| formula | symmetry | theory | remark | highest magnetic moment on any atom [Bohr magnetons] | saturation magnetic polarisation J$_s$ [T] | modulus of the electron spin polarization P(E$_F$) [%] | FM stabilisation energy against the most favourable competing order [meV per magnetic atom] |
|---|---|---|---|---|---|---|---|
| Co2CuSnGe | Pmma | DFT-PBEsol | the magnetic order is undecided | 0.37 | 0.10 | 11 | 1 |